Simulation summary

vacancy-compensated layered hexagonal AlN (buckling fixed at zero, 12.5 cation% Mg, 4.17% of N sites vacant), stress-free, one quasi-random Al42Mg6N46 cell
functional: r²SCAN+rVV10
remark: not checked against measurements
relative energy (wurtzite phase = 0): 130.0 meV per formula unit

IrCl(CO)₃* → IrCl(CO)₂* + CO* on H-precovered (7.8 nm⁻²) Al/Ir-terminated IrAl(110), 1.02 nm² cell
functional: RPBE//rev-vdW-DF2
remark: the layer rearranges into a higher form than its reference, and a lower one may exist; further bonds break past the saddle
transition-state energy referenced to the vapor-phase reactant: -0.96 eV
ΔEa,app (covered − clean), with gas-phase reference states: 0.47 eV